P-1 HfZrO4(001) on I4/mmm WSi2(001) by r2SCAN+rVV10 (remark: this method missed its lab check) -> film material's bulk static relative permittivity normal to the interface 15.5, optical dielectric constant of the film's bulk crystal along the film normal 4.53
SrHfO3(010) on a VN(100) substrate by r2SCAN+rVV10 (remark: this method missed its lab check) -> film material's bulk static relative permittivity normal to the interface 29.0, optical dielectric constant of the film's bulk crystal along the film normal 4.09
monoclinic Al2O3(100) on an Al(100) substrate by r2SCAN+rVV10 (remark: this method missed its lab check) -> film material's bulk static relative permittivity normal to the interface 8.03, optical dielectric constant of the film's bulk crystal along the film normal 3.01
P42/mnm MgF2(100) on P63/mmc Co(10-11) by r2SCAN+rVV10 (remark: this method missed its lab check) -> film material's bulk static relative permittivity normal to the interface 5.29, optical dielectric constant of the film's bulk crystal along the film normal 1.96
zinc-blende BN(110) on a 1L-HfS2 substrate by r2SCAN+rVV10 (remark: this method missed its lab check) -> film material's bulk static relative permittivity normal to the interface 6.94, optical dielectric constant of the film's bulk crystal along the film normal 4.47
LaOCl(001) on an Ir(100) substrate by r2SCAN+rVV10 (remark: this method missed its lab check) -> film material's bulk static relative permittivity normal to the interface 10.5, optical dielectric constant of the film's bulk crystal along the film normal 3.95
cubic HfO2(110) (distorted by relaxation) on a NiAl(110) substrate by r2SCAN+rVV10 (remark: this method missed its lab check) -> film material's bulk static relative permittivity normal to the interface 31.9, optical dielectric constant of the film's bulk crystal along the film normal 4.93
LaYO3(100) on a RuAl(110) substrate by r2SCAN+rVV10 (remark: this method missed its lab check) -> film material's bulk static relative permittivity normal to the interface 27.6, optical dielectric constant of the film's bulk crystal along the film normal 4.32
LaOF(101) on a hexagonal Co(10-10) substrate by r2SCAN+rVV10 (remark: this method missed its lab check) -> film material's bulk static relative permittivity normal to the interface 13.5, optical dielectric constant of the film's bulk crystal along the film normal 3.42
HfO2(010) (Pbca) on a HfN(100) substrate by r2SCAN+rVV10 (remark: this method missed its lab check) -> film material's bulk static relative permittivity normal to the interface 22.4, optical dielectric constant of the film's bulk crystal along the film normal 4.88
HfO2(010) (Pbca) on a WSi2(001) substrate by r2SCAN+rVV10 (remark: this method missed its lab check) -> film material's bulk static relative permittivity normal to the interface 22.4, optical dielectric constant of the film's bulk crystal along the film normal 4.88
Pmc21 AlGaN2(110) on Im-3m Fe(110) by r2SCAN+rVV10 (remark: this method missed its lab check) -> film material's bulk static relative permittivity normal to the interface 8.62, optical dielectric constant of the film's bulk crystal along the film normal 4.74
SrHfO3(010) on a Pt(100) substrate by r2SCAN+rVV10 (remark: this method missed its lab check) -> film material's bulk static relative permittivity normal to the interface 29.0, optical dielectric constant of the film's bulk crystal along the film normal 4.09
YScO3(100) on a NiSi2(110) substrate by r2SCAN+rVV10 (remark: this method missed its lab check) -> film material's bulk static relative permittivity normal to the interface 20.6, optical dielectric constant of the film's bulk crystal along the film normal 4.44
trigonal GeO2(10-10) on a WN(0001) substrate by r2SCAN+rVV10 (remark: this method missed its lab check) -> film material's bulk static relative permittivity normal to the interface 6.02, optical dielectric constant of the film's bulk crystal along the film normal 2.99
rhombohedral LaAlO3(11-20) (distorted by relaxation) on a TiN(100) substrate by r2SCAN+rVV10 (remark: this method missed its lab check) -> film material's bulk static relative permittivity normal to the interface 24.9, optical dielectric constant of the film's bulk crystal along the film normal 4.45
Pbca HfO2(010) on P42/mnm MoO2(100), which rearranged by r2SCAN+rVV10 (remark: this method missed its lab check) -> film material's bulk static relative permittivity normal to the interface 22.4, optical dielectric constant of the film's bulk crystal along the film normal 4.88
YScO3(001) on a FeCo(110) substrate by r2SCAN+rVV10 (remark: this method missed its lab check) -> film material's bulk static relative permittivity normal to the interface 23.9, optical dielectric constant of the film's bulk crystal along the film normal 4.44
trigonal GeO2(10-10) on an Ag(111) substrate by r2SCAN+rVV10 (remark: this method missed its lab check) -> film material's bulk static relative permittivity normal to the interface 6.02, optical dielectric constant of the film's bulk crystal along the film normal 2.99
C2/m Al2O3(100) on Fm-3m Pt(100) by r2SCAN+rVV10 (remark: this method missed its lab check) -> film material's bulk static relative permittivity normal to the interface 8.03, optical dielectric constant of the film's bulk crystal along the film normal 3.01
trigonal SiO2(10-10) on an Al(111) substrate by r2SCAN+rVV10 (remark: this method missed its lab check) -> film material's bulk static relative permittivity normal to the interface 4.51, optical dielectric constant of the film's bulk crystal along the film normal 2.43
Pmc21 AlGaN2(010) on Fm-3m TaC(100) by r2SCAN+rVV10 (remark: this method missed its lab check) -> film material's bulk static relative permittivity normal to the interface 8.62, optical dielectric constant of the film's bulk crystal along the film normal 4.74
ZnGa2O4(100) on a RuAl(100) substrate by r2SCAN+rVV10 (remark: this method missed its lab check) -> film material's bulk static relative permittivity normal to the interface 10.5, optical dielectric constant of the film's bulk crystal along the film normal 3.87
YF3(010) on a TiC(100) substrate by r2SCAN+rVV10 (remark: this method missed its lab check) -> film material's bulk static relative permittivity normal to the interface 8.93, optical dielectric constant of the film's bulk crystal along the film normal 2.59